SrPbTi₆O₁₄ in #6 | DFT (LDA) (remark: doubtful: it includes the strain energy of another functional's geometry) | enthalpy of mixing ΔH_mix from the P21/m end members PbTi₃O₇ and SrTi₃O₇: -1.154 meV per atom